Calculated properties

| compound | symmetry | case | theory | remark | Eb(solute–vacancy), with Eb > 0 for attraction [eV] |
|---|---|---|---|---|---|
| platinum dialuminide | Fm-3m, #225 | bismuth diffusion via vacancies, substitutional on the Al site, paired with V_Al | r2SCAN | not checked against measurements | 0.53 |
| tantalum(III) nitride | P-6m2, #187 | antimony diffusion via vacancies, substitutional on the N site, paired with V_N | RPBE on r2SCAN geometries | not checked against measurements; a structure wasn't relaxed in its final electronic state | 0.46 |